| Compound | Space group | Case | Method | Result |
|---|---|---|---|---|
| Pt-Ru-Ag-Al compound PtRuAgAl | F-43m | - | revTPSS | density of states within about 0.2 eV of the Fermi level 0.907 states/eV per atom; mean Fermi velocity 3.478 10⁵ m/s |
| ordered Ga0.5Sc0.5N | R-3m | on the lattice of GaAlN2 | LDA | calculated smallest direct gap 0.816 eV |